Calculated properties

The reaction O-H* + ZnEt2 → O-ZnEt* + C2H6 (first ligand exchange) on hydroxylated β-Ga2O3(010) (5.8 terminal OH nm⁻², 5.8 bridging OH nm⁻²) (1.37 nm² surface cell) was studied in HSE06-D3(BJ)//r2SCAN+rVV10, where its calculated initial band gap Eg of the thin slab with its surface states equals 4.62 eV, its E_HOMO − E_vac of the slab before the reaction step equals -7.79 eV, its slab ε_LUMO referenced to the vacuum level (before reaction) equals -3.17 eV, its calculated thin-slab band gap including surface states at the transition state equals 2.79 eV, its calculated electronic gap of the thin slab model with its surface states following the reaction and release of any volatile product equals 3.20 eV and its slab HOMO energy vs. vacuum after reaction (any gas-phase product removed) equals -6.44 eV.
the aqueous-phase oxidation of GeH2F-SiH3 (a cluster representing SiGe) at the Ge-Si bond by the HO2⁻ ion (multistep oxidation in 1 M etchant with 3 extra explicit solvent waters) was studied in ωB97M-V/SMD//B3LYP-D4 (remark: this method missed its lab check; the vibrations don't confirm a saddle), where its electronic energy of the second transition state relative to the separated reactants (Si-O forms and Ge-O breaks) equals -30.8 kJ/mol.
Within r2SCAN molecular dynamics, one impact of a neutral 15 eV Ar atom on chlorinated monoclinic HfO2(-111) with 2.3 terminal and 6.9 bridging Cl per nm² (normally incident, offset 0.1 Å from the centre of the widest interatomic gap at the top, straight-line path 0.14 Å from the O 0.6 Å below the top and 1.89 Å from the Hf 0.1 Å below the top, Ts = 0 K) (remark: the total energy wasn't well conserved; one trajectory, not a mean) is found to have a kinetic energy of the atoms remaining in or on the target in the last MD frame (342 fs) of 5.75 eV, a final potential energy gain after 342 fs of 5.97 eV and a time-integrated power lost through damping to the surrounding solid at the end of the 342 fs trajectory of 2.00 eV.
Within HSE, hydrogen interstitial defect in amorphous In-Mg-Zn oxide of metal composition In:Mg:Zn = 3:1:2 (per-site values, averaged) (remark: a learned potential made the glass; not checked against measurements; the RPA puts such levels lower in energy; some of its traps are shallow in r2SCAN, and may ionise in a larger cell) is found to have a (+1/-1) defect level below the bottom of the conduction band of -0.73 eV and a (+1/-1) charge transition level below the conduction band minimum, after any downhill hop in each charge state of -0.75 eV.
Within r²SCAN, an O atom (bonded to 4 In and 1 Zn; 3.71 Å from the defect) at interstitial H (charge -1; as a hydroxyl; nearest metals In at 2.6 Å, In at 2.8 Å, In at 2.8 Å, In at 2.8 Å and In at 3.2 Å) in a-In-Zn-O (cation ratio In:Zn = 2:1) (remark: such values missed their lab check; a learned potential made the glass; it may ionize in a larger cell; metals trap two of the electrons, and in HSE06 such forms are almost never as stable as charge +1; includes a lasting rearrangement of the glass) is found to have a nuclear quadrupole coupling constant C_Q of ¹⁷O of 1.72 MHz and an asymmetry ηQ of the quadrupole coupling tensor of 0.79.
the aqueous conversion of [Ta(C7H4O3)(OH)3(H2O)] (distorted octahedral, singlet, ligand bound by 1 carboxyl O and 1 phenolic O) to [Ta(C7H5O3)(OH)4(H2O)] (octahedral, singlet, ligand bound by 1 carboxyl O, protonated at phenolic O) (balanced by liquid water; ligand, in any protonation state: salicylate) was studied in LC-ωPBE-D3(BJ)/SMD//B3LYP-D4 with no outer waters (remark: not checked against measurements), where its standard Gibbs energy change at 25 °C equals 19.6 kJ mol⁻¹.
polar orthorhombic (Pca21) Hf0.5Zr0.5O2 with Sc on 6.25% of the cation sites and H on 3.12% of the anion sites (stress-free, one quasi-random Hf15Zr15Sc2O62H2 cell, uniform polarization reversal with the polar and spacer layers swapping roles) was studied in GGA-PBEsol (remark: not checked against measurements; another path to the same state is lower), where its activation barrier for ferroelectric switching equals 106.8 meV per formula unit.
Within r²SCAN, the recoil ejection of AlF from the surface of rearranged form of amorphous Al2O3 with F, then modified (O replaced by 2 F: 1.8 per nm²) (AlF kicked collectively along the outward normal, 1 Al–O + 3 Al–F bonds to the surface, Al depth 1.46 Å below the top atom, cell area 1.11 nm², 0 K) (remark: a learned potential made the glass) is found to have a r(Al–O) of the bond to the substrate prior to the kick of 1.77 angstrom, a mean aluminum-fluorine bond length to the surface before the kick of 1.86 angstrom, an initial Al-F bond length within the group of 1.65 angstrom, an initial net Bader charge of the group of 1.70 e, an atoms-in-molecules (AIM) charge on the kicked Al before the impulse of 2.53 e and an avg. Bader charge (bonded F neighbors, pre-kick) of -0.87 e.